Calculated properties

Calculations on an ordered monolayer of the carboxylic acid C13H26O2 (R-COOH → RCOO* + H*, R = dodecyl, H* on a surface anion) on bare tetragonal SrTiO3(001), TiO2-ended (3.3 molecules per nm², 1 per cell) with rev-vdW-DF2 (remark: this kind of calculation missed its lab check; such changes were mostly too negative) yield a vacuum level shift ΔE_vac on coating, excluding band bending of -0.95 eV.